First-principles data

1. beta-Ga2O3 (space group C2/m, No. 12), Re substituting for Ga, at the Ga site with 4 O neighbors (average distance 1.84 Å), spin moment 0 μB in the +4 charge state and 1 μB in the +3 charge state, with the +3 charge state in a metastable structure: r²SCAN (remark: one vibration describes it poorly; such barriers missed their lab check, and real ones can be far lower) Marcus barrier for electron capture in charge state +4 0.39 eV